Calculated properties

Task: estimate the TPSS result for trigonal Al4N3P [P3m1, no. 156].
Answer: mean density of states in a window of roughly ±0.4 eV centred on E_F 0.056 states/eV per atom

Q: What does rev-vdW-DF2 give for ZrNb2N3 [R32]?
A: The mean density of states in a window of roughly ±0.4 eV centred on E_F is 0.336 states/eV per atom.

Task: estimate the SOGGA11 result for trigonal La2Pd6Zn [P-3m1, no. 164].
Answer: mean density of states in a window of roughly ±0.4 eV centred on E_F 0.279 states/eV per atom

Task: estimate the PBEsol result for vanadium on the Ti site (site 2 of 2) in γ-Ti3O5 (1 in 12).
Answer: mean density of states in a window of roughly ±0.4 eV centred on E_F 0.639 states/eV per atom, spin polarisation of the electronic states near the Fermi level -3.02 %, net μ_spin per cell 1.472 Bohr magnetons and largest atomic spin magnetic moment 1.468 Bohr magnetons

Task: estimate the HSE06 result for the point defect V_Ca^× (next to 7 Au, 4 Ca and 5 Si) in monoclinic Ca4Au5Si3 [Cm, no. 8] (36-atom cell) (remark: doubtful: the average over energy may be far from the value at the Fermi level itself, and can even change the other way).
Answer: mean density of states in a window of roughly ±0.4 eV centred on E_F 0.266 states/eV per atom

Task: estimate the TASK result for monoclinic Ti5Nb3C2N6 [Pm, no. 6].
Answer: mean density of states in a window of roughly ±0.4 eV centred on E_F 0.364 states/eV per atom

Task: estimate the HSE06 result for the point defect Si_S in famatinite Cu3SbS4 [I-42m, no. 121] (1 in 16).
Answer: mean density of states in a window of roughly ±0.4 eV centred on E_F 0.118 states/eV per atom

Task: estimate the r2SCAN+SOC result for the point defect H_i^× in tetragonal TiNb2Cu [P4mm, no. 99] (32-atom cell).
Answer: mean density of states in a window of roughly ±0.4 eV centred on E_F 0.945 states/eV per atom

Q: What does HSE06 give for O substituting for Cl in Rb2NbCl6 [Fm-3m] (1 in 24)?
A: The mean density of states in a window of roughly ±0.4 eV centred on E_F is 0.351 states/eV per atom.

Task: estimate the PBEsol result for the point defect Y_Sr in monoclinic SrPtPd2As [C2/m, no. 12] (1 in 6).
Answer: mean density of states in a window of roughly ±0.4 eV centred on E_F 0.456 states/eV per atom

Q: What does rVV10 give for the point defect P_S (site 2 of 4) in trigonal Mo3SnS4Se4 [P3m1, no. 156] (1 in 12)?
A: The mean density of states in a window of roughly ±0.4 eV centred on E_F is 0.308 states/eV per atom.

Task: estimate the r2SCAN result for tetragonal Cu2ZnGaTe4 [I-42m, no. 121].
Answer: mean density of states in a window of roughly ±0.4 eV centred on E_F 0.439 states/eV per atom